Calculated properties

With DFT (r2SCAN), we obtain for La4Ag3Sn (space group I4/mmm) a DOS at E$_F$ of 0.88 per eV per atom. Calculations on Ag$_3$AuMg (space group Cmcm) with DFT (r2SCAN) yield a DOS at E$_F$ of 0.26 per eV per atom. With DFT (r2SCAN), we obtain for C$_2$RhY (space group Amm2) a DOS at E$_F$ of 0.18 per eV per atom. Calculations on InIrO4 (space group P2/c) with DFT (r2SCAN) yield a DOS at E$_F$ of 0.37 per eV per atom. Calculations on SrMgGa2Al (space group I-4m2) with DFT (r2SCAN) yield a DOS at E$_F$ of 0.24 per eV per atom. Calculations on NPd$_2$Zr$_3$ (space group Cmmm) with DFT (r2SCAN) yield a DOS at E$_F$ of 0.64 per eV per atom. With DFT (r2SCAN), we obtain for AuMgZnZr (space group F$\bar{4}$3m) a DOS at E$_F$ of 0.39 per eV per atom. Calculations on La6Pt5Cu (space group P-1) with DFT (r2SCAN) yield a DOS at E$_F$ of 0.66 per eV per atom.